{"compound": "AgGaTeSe", "space_group": "I212121", "method": "r2SCAN+rVV10", "bulk modulus B [GPa]": 52}
{"compound": "Hf₃V₂Ge₃", "space_group": "P6₃/mcm", "method": "r²SCAN", "largest local moment [Bohr magnetons]": 1.36, "spontaneous magnetization [T]": 0.00, "Fermi-level spin polarization magnitude [%]": 0.00, "energy change from FM to the most stable non-FM ordering [meV per magnetic atom]": -87}
{"compound": "Ru₄Pt₃", "space_group": "P-3m1", "system": "spin-restricted", "method": "r²SCAN", "calculated bandgap energy [eV]": 0.00}
{"compound": "YScO₃ (yttrium scandate)", "space_group": "Ibca", "system": "(111)-oriented surface", "method": "r²SCAN", "surface energy per unit area [J/m2]": 1.04}
{"compound": "CsAlS₂", "space_group": "C2/c", "method": "r²SCAN", "ΔE_f [eV per atom]": -1.56}
{"compound": "(10-10)-oriented Sm₃Mg₂Al surface", "space_group": "P-3m1", "method": "r²SCAN", "surface energy per unit area [J/m2]": 1.14}
{"compound": "Ta2VRu", "space_group": "Fm-3m", "method": "r²SCAN", "largest local moment [Bohr magnetons]": 0.90, "spontaneous magnetization [T]": 0.15, "Fermi-level spin polarization magnitude [%]": 78, "energy change from FM to the most stable non-FM ordering [meV per magnetic atom]": 24}
{"compound": "MnNb₂O₆ (manganese niobate)", "space_group": "Pbcn", "method": "HSE", "calculated bandgap energy [eV]": 3.43}
{"compound": "rock-salt lutetium bismuthide", "method": "r²SCAN", "V/N [A^3/atom]": 29.8}
{"compound": "CaIn3", "space_group": "Pm-3m", "system": "no spin", "method": "r²SCAN", "D_calc [g/cm^3]": 6.22, "cohesive energy [eV per atom]": 2.74, "DOS at the Fermi level [per eV per atom]": 0.405}
{"compound": "MgP4", "space_group": "P21/c", "method": "GW (G0W0@HSE06)", "calculated bandgap energy [eV]": 1.52}
{"compound": "RuOs", "space_group": "P-6m2", "method": "r²SCAN", "elastic shear modulus [GPa]": 242.5, "Young's modulus E [GPa]": 602}
{"compound": "KPF₆ (potassium hexafluorophosphate)", "space_group": "R-3", "method": "r²SCAN", "ΔE_f [eV per atom]": -3.02, "measured": "KPF6 (phase not stated): formation enthalpy -2350.6 kJ/mol"}
{"compound": "MnZn₂Ga", "space_group": "P4/mmm", "method": "r²SCAN", "remark": "the magnetic order is undecided", "magnetic moment [Bohr magnetons per atom]": 0.78}
{"compound": "(211)-oriented CsCl-type TiBe surface", "method": "GGA-PBEsol", "surface energy per unit area [J/m2]": 2.79}
{"compound": "AlB2-type MnB2", "space_group": "P6/mmm", "system": "(11-23) surface", "method": "r²SCAN", "surface energy per unit area [J/m2]": 2.09}